[r²SCAN] Ti3Ga2N (#213), S interstitial (S_i) (remark: with one N atom pushed out of its site): ΔV_rel(S_i) = 24.8 Å^3
[r2SCAN+rVV10] Sc6Sb5Te (#12), S interstitial (S_i): ΔV_rel(S_i) = 28.0 Å^3, change in the cell's net magnetic moment due to a single sulfur interstitial = 0.00 Bohr magnetons
[r²SCAN] Pd9GaSn2 (#107), S interstitial (S_i): ΔV_rel(S_i) = 27.2 Å^3, change in the cell's net magnetic moment due to a single sulfur interstitial = 0.00 Bohr magnetons
[r²SCAN] Hf4SiN3 (P63/mmc), interstitial S: ΔV_rel(S_i) = 9.7 Å^3, change in the cell's net magnetic moment due to a single sulfur interstitial = 0.00 Bohr magnetons
[r²SCAN] Pt9Zn2Sb (#123), S interstitial (S_i): ΔV_rel(S_i) = 24.4 Å^3, change in the cell's net magnetic moment due to a single sulfur interstitial = 0.00 Bohr magnetons
[r²SCAN] HfNb3C4 (#221), S interstitial (S_i) (remark: with one C atom pushed out of its site): ΔV_rel(S_i) = 23.8 Å^3